Simulation summary

r2SCAN gives Cs4Li3AgTi2Te8 (C2) (+1% biaxial strain in the (001) plane) a longest distance from Te to its first shell of neighbours of 2.825 Å and a strain normal to the (001) plane of -0.814 %.
r2SCAN gives monoclinic CdMnTe₂ (Cm) (+1% biaxial strain in the (001) plane) a longest distance from Te to its first shell of neighbours of 2.845 Å and a strain normal to the (001) plane of -0.938 %.
HSE06 predicts that orthorhombic Cd₃GeS₃Te (Amm2) (-4.5% biaxial strain in the (001) plane) has a longest distance from Te to its first shell of neighbours of 2.855 Å and a strain normal to the (001) plane of 7.910 %.
r2SCAN+D3(BJ) predicts that Zr2TaS5Te (Cm) (-0.5% biaxial strain in the (001) plane) has a longest distance from Te to its first shell of neighbours of 2.894 Å and a strain normal to the (001) plane of 0.287 %.
HSE06 predicts that Rb2TeSeS4 (P1) has a longest distance from Te to its first shell of neighbours of 2.859 Å.
r2SCAN+D3(BJ) gives orthorhombic ZrTe₅ (Cmcm) (-1% biaxial strain in the (001) plane) a longest distance from Te to its first shell of neighbours of 3.607 Å and a strain normal to the (001) plane of 0.367 %.
r2SCAN predicts that orthorhombic PtCuPTe₂ (Cmc2₁) (+1% biaxial strain in the (100) plane) has a longest distance from Te to its first shell of neighbours of 2.735 Å and a strain normal to the (100) plane of -0.867 %.
HSE06+D3 predicts that monoclinic C₅H₈Te₃ (C2/c) (at 4 GPa) has a longest distance from Te to its first shell of neighbours of 2.153 Å and a change in volume of -23.61 %.
r2SCAN predicts that orthorhombic ordered Cd₀.₂₅Hg₀.₇₅Te (Pmn2₁) has a longest distance from Te to its first shell of neighbours of 2.853 Å.
HSE06+D3 predicts that orthorhombic In₂Te₃ (Cmc2₁) (+1% biaxial strain in the (001) plane) has a longest distance from Te to its first shell of neighbours of 3.081 Å.
HSE06+D3 predicts that triclinic C₆H₈B₂Te₄ (P1̄) (at 0.5 GPa) has a longest distance from Te to its first shell of neighbours of 1.667 Å and a change in volume of -7.416 %.
r2SCAN+D3(BJ) predicts that monoclinic Ta₂Te₃ (C2/m) (-0.5% biaxial strain in the (001) plane) has a longest distance from Te to its first shell of neighbours of 2.887 Å and a strain normal to the (001) plane of 0.117 %.
rVV10 gives triclinic C₁₂H₁₀P₂Te₂ (P1) (at 4 GPa) a longest distance from Te to its first shell of neighbours of 2.134 Å and a change in volume of -16.53 %.
r2SCAN predicts that orthorhombic MoReS₂Te₂ (Imm2) (+0.8% biaxial strain in the (001) plane) has a longest distance from Te to its first shell of neighbours of 2.909 Å and a strain normal to the (001) plane of -0.892 %.
HSE06 gives triclinic Zn₄HgSeTe₄ (P1) a longest distance from Te to its first shell of neighbours of 2.819 Å.
r2SCAN gives Cu2CdGeSe2Te2 (Fmm2) a longest distance from Te to its first shell of neighbours of 2.811 Å.
HSE06 predicts that Ga2SeTe2 (Imm2) (+1.5% uniaxial strain along [100]) has a longest distance from Te to its first shell of neighbours of 2.681 Å and a mean transverse strain of -0.285 %.
HSE06 gives Sc4TeSe5 (C2) (+1.2% uniaxial strain along [100]) a longest distance from Te to its first shell of neighbours of 2.889 Å and a mean transverse strain of -0.372 %.
HSE06 gives monoclinic Cd₃Zn₂STe₄ (Cm) (at 1 GPa) a longest distance from Te to its first shell of neighbours of 2.830 Å and a change in volume of -2.078 %.
HSE06+D3 predicts that C10H10O4Te2 (P-1) (at 1 GPa) has a longest distance from Te to its first shell of neighbours of 2.136 Å and a change in volume of -6.985 %.
r2SCAN+D3(BJ) predicts that monoclinic W₂MoS₄Te₂ (Cm) (+2% uniaxial strain along [010]) has a longest distance from Te to its first shell of neighbours of 2.718 Å and a mean transverse strain of -0.412 %.
rVV10 gives monoclinic VNi₂Te₆ (C2/m) (at 1.5 GPa) a longest distance from Te to its first shell of neighbours of 2.742 Å and a change in volume of -3.718 %.
r2SCAN predicts that orthorhombic AgTeS₂ (Pmn2₁) (at 2 GPa) has a longest distance from Te to its first shell of neighbours of 2.375 Å and a change in volume of -6.102 %.
r2SCAN+D3(BJ) gives monoclinic WReS₂Te₂ (Cm) (at 6 GPa) a longest distance from Te to its first shell of neighbours of 2.742 Å and a change in volume of -9.086 %.